Task: estimate the HSE06+D3 result for C8H6N2S6 (P21/c) (P = 0.5 GPa).
Answer: distance from carbon to the furthest atom in its first coordination sphere 1.451 Å and volume strain ε_V -4.724 %